Calculated properties

Ga₂O₃ in the amorphous state, O atom (neighbours Ga at 1.86 Å (which has 5 O), Ga at 1.89 Å (4 O), Ga at 1.89 Å (4 O)), undefected host, quenched structure no. 3 / r2SCAN ΔSCF (remark: not checked against measurements; a learned potential made the glass) / O 1s chemical shift in binding energy, referenced to the average of all O sites in the defect-free film 0.43 eV
beta-Si3N4 in P63/m, interstitial H next to interstitial H, charge -1, spin 1/2, about Cs symmetry, nucleus: Si with 4 N at 1.74 to 1.85 Å, with the most spin, mean of 2 alike / DD-PBE0 on HSE06 geometries (remark: this charge is never the stable one; the isotropic part lacks core polarization) / ²⁹Si a_iso -79.5 MHz / ²⁹Si dipolar hyperfine coupling T (A∥ = a_iso + 2T) -24.1 MHz
gas-phase reaction Rh(allyl)(cod) → Rh(allyl) + cod, cod: 1,5-cyclooctadiene / a collision-limit estimate on ωB97M-V//PBE0-D3(BJ) (remark: not checked against measurements) / log10 of an upper bound on the high-pressure rate constant in s⁻¹ at 200 °C -10.4 / log10 of an upper bound on the high-pressure rate constant in s⁻¹ at 300 °C -5.1 / log10 of an upper bound on the high-pressure rate constant in s⁻¹ at 400 °C -1.4
monoclinic HfO2 in P21/c, interstitial Ir, net spin 2 μB at charge +5 and 1 μB at charge +4 / r2SCAN (remark: an unsure charge correction; one charge would lose its carrier to a band; the host also self-traps holes; such barriers missed their lab check, and real ones can be far lower) / Eb,p (classical, CC diagram, q = +4 before capture) 0.49 eV
gaseous CHFClBr⁺, doublet, cation of: bromochlorofluoromethane / ωB97X-D3(BJ) / C–H interatomic distance 1.089 Å / C–F interatomic distance 1.300 Å / C–Cl interatomic distance 1.757 Å / C–Br interatomic distance 1.971 Å / Br–C–Cl angle 90 ° / Br–C–F angle 113 °
Ga-doped wurtzite AlN with Ga on 66.7% of cation sites, σ = 0, single SQS configuration, Ga₃₂Al₁₆N₄₈ / r2SCAN / open-circuit longitudinal sound velocity along the c axis 8.88 km s⁻¹
amorphous SiO₂ (low density), one N2 molecule, energetically preferred site in one glass model, centered 3.26 Å from the nearest atom of the unperturbed network, closest approach N–O at 3.17 Å / r2SCAN+rVV10 (remark: not checked against measurements; the glass is a bond-switching model) / solution energy E_sol (gas-phase reference, negative = bound) -0.29 eV / change in zero-point energy on dissolution 0.02 eV
amorphous InGaZnO₄ with a low mass density of 5.53 g cm⁻³, O atom (of a hydroxyl; neighbours Zn at 2.09 Å (which has 4 O), Ga at 2.11 Å (5 O), In at 2.15 Å (5 O); H at 0.993 Å; 0.99 Å from the defect) at interstitial H (charge +1; as a hydroxyl; nearest metals Zn at 2.5 Å, In at 2.6 Å, Zn at 2.6 Å, Ga at 2.7 Å and Zn at 2.9 Å) / r2SCAN with half a core hole (remark: such values missed their lab check; a learned potential made the glass; the structure isn't a minimum in HSE06; includes a lasting rearrangement of the glass) / oxygen K-edge absorption threshold shift ΔE relative to the same atom in the absence of the defect 1.74 eV / O K-edge XAS spectral centroid relative to that of the same atom in the absence of the defect 1.49 eV